Simulation summary

Compound, Symmetry, System, Functional, avg. screening shift (Pd 3d5/2) [eV]
SrPd2Bi2, P21/m, -, r2SCAN, 0.72
half-Heusler yttrium palladium bismuthide, -, element: Pd, r2SCAN, 1.06